hafnium titanium carbide Hf5TiC6 (space group #12) by r²SCAN → ρ_calc 11.55 g/cc, decomposition energy ΔE_d (compound minus competing phases) 29 meV atom⁻¹, cohesive energy per atom 7.89 eV atom⁻¹, density of states at the Fermi level 0.12 per eV per atom
cobalt nitride Co2N (space group #58) by r²SCAN → ρ_calc 7.97 g/cc, decomposition energy ΔE_d (compound minus competing phases) 197 meV atom⁻¹, cohesive energy per atom 4.56 eV atom⁻¹, density of states at the Fermi level 0.30 per eV per atom [observed: density 7.66 g/cm³ (X-ray density)]
Th2C2As (space group #15) by r²SCAN → ρ_calc 9.13 g/cc, decomposition energy ΔE_d (compound minus competing phases) -47 meV atom⁻¹, cohesive energy per atom 6.92 eV atom⁻¹, density of states at the Fermi level 0.16 per eV per atom
kesterite Cu2ZnSiTe4 by r²SCAN → ρ_calc 5.71 g/cc, decomposition energy ΔE_d (compound minus competing phases) 9 meV atom⁻¹, cohesive energy per atom 3.11 eV atom⁻¹ [observed: Cu2ZnSiTe4 (tetragonal): density 5.795 g/cm³ (from X-ray cell)]